First-principles data

a-SiO₂, 1.4 free OH per square nanometre, ligand transfer O* + Htfac → O-H* + tfac* (tfac = trifluoroacetylacetonate), which hands tfac to a top Si atom (originally bonded to 4 O), 1.45 nm^2 surface supercell
functional: ωB97M-V//r2SCAN+rVV10
remark: not checked against measurements; one patch of a glass that a learned potential made; other bonds change too; the site is in a strained three-membered ring; the surface is metastable, as it has a lower form
reverse barrier: 1.51 eV

Si(100)(2×1) with two H atoms per dimer (one on each Si), etch step (*Si)SiBr3 → *SiBr + SiBr2(g) (SiBr2 leaving; once the site has reacted with 2 HBr), supercell cross-section 1.18 nm²
functional: r2SCAN+rVV10
remark: this method missed its lab check on barriers; may include the relief of strain in an etched pit; the saddle may be that of another motion
reverse barrier (from the adsorbed products): 0.17 eV

an O vacancy near the interface of amorphous Al2O3 on amorphous InGaZnO4, 1.6 Å into the amorphous InGaZnO4 from interface 2, total charge +2, reaction: H in the O vacancy + H on a nearby anion → the vacancy + H2
functional: HSE06
remark: one path at one site in one model; the products have a lower arrangement; not checked against measurements
reverse barrier: 0.22 eV

a regular Si-Si bond near the interface of SiO2 on Si(001), 0.2 Å into the amorphous SiO2 from interface 2, total charge 0, reaction: Si-Si + HCl → Si-Cl + H-Si
functional: HSE06
remark: one path at one site in one model; an end point may not be fully relaxed; more than one step, with one saddle converged; the path dips below its end; not checked against measurements
reverse barrier: 0.89 eV

near-interface trivalent silicon (two Si back bonds, one O back bond), HfSiO₄ on Si(001), 0.6 Å into the Si from interface 2, the lower (001) face of Si against HfSiO4, total charge +1, reaction: Si-H + H on an anion → bare Si + H2
functional: r²SCAN
remark: one path at one site in one model; the same calculation in HSE06 missed its lab check
reverse barrier: 0.19 eV

dangling bond on a Ga atom back-bonded to two As and one O, near the interface between Al₂O₃ and GaAs(001) terminated by Ga, 0.5 Å into the GaAs from interface 2, the lower cation-terminated (001) face of GaAs against Al2O3, total charge 0, reaction: Ga• + NH3 → Ga-NH2 + H
functional: HSE06
remark: one path at one site in one model; the released atom ends up bonded, not free; not checked against measurements
reverse barrier: 0.43 eV

SiO₂ on fully strained Si₀.₇₅Ge₀.₂₅(001) (a_∥ = a_Si), Si dangling bond (backed by two Si and one Ge, a centre of the Pb family) near the interface, 0.9 Å into the Si0.75Ge0.25 from interface 1, total charge 0, reaction: Si-H → bare Si + H in a nearby bond
functional: HSE06
remark: one path at one site in one model; more than one step, with one saddle converged; the products have a lower arrangement; this method missed its lab check
reverse barrier: 0.56 eV

Si dangling bond back-bonded to one Ge, one O and one Si near the interface of HfO₂/SiO₂ on Si₀.₇₅Ge₀.₂₅(001) pseudomorphically strained to Si, 0.6 Å into the Si0.75Ge0.25 from interface 1, the upper (001) face of Si0.75Ge0.25 against SiO2, total charge -1, reaction: Si-H → H in one of that atom's back bonds
functional: HSE06
remark: one path at one site in one model; the end is hardly a minimum; a carrier stays in the bands, so the reacting atoms have another charge; this method missed its lab check
reverse barrier: 0.03 eV
reaction energy (final less initial state): 2.19 eV